Calculated properties

According to DFT (r2SCAN), the tetragonal ThNiSi(110) surface (space group I4$_1$md, no. 109) (thickness t = 10.0 Å) has a density of electronic states g(E) within roughly 0.2 eV on either side of the Fermi level of 0.870 states/eV per atom.
At the DFT (PBEsol) level, a (100) surface slab of TiPd (≈11 Å thick, Pd → Ni substitution at the outermost Pd sites) shows an electron work function of 4.09 eV.
At the rVV10 level, a 2D form of rhombohedral CaZnAsCl (space group R$\bar{3}$m, no. 166) (N = 2 layers) shows an ionization potential of 4.92 eV.
At the BEEF-vdW level, the monoclinic Ag$_4$Al$_7$(001) surface (space group C2/m, no. 12) (thickness t = 19.7 Å) shows an electron work function of 4.47 eV.